DFT results

| formula | symmetry | case | theory | result |
|---|---|---|---|---|
| Pd9Be7Al2 | Cmmm | (010) surface | r2SCAN | energy of carbon adsorption with the regularized-restored SCAN (r²SCAN) functional 4.35 eV; ΔE_CH3* (r2SCAN) 0.72 eV; difference in adsorption energy (C minus CH3) at the r2SCAN level 3.62 eV |
| (0001)-oriented Cu2PtCo3 surface | P-3m1 | - | r2SCAN | energy of carbon adsorption with the regularized-restored SCAN (r²SCAN) functional 3.68 eV; ΔE_CH3* (r2SCAN) 0.65 eV; difference in adsorption energy (C minus CH3) at the r2SCAN level 3.03 eV |
| (001)-oriented Zn44Ni35Ca surface | P-1 | slab: large | r2SCAN | energy of carbon adsorption with the regularized-restored SCAN (r²SCAN) functional 3.14 eV; energy of oxygen adsorption with the regularized-restored SCAN (r²SCAN) functional -0.67 eV; r²SCAN adsorption energy difference ΔE_C* − ΔE_O* 3.81 eV |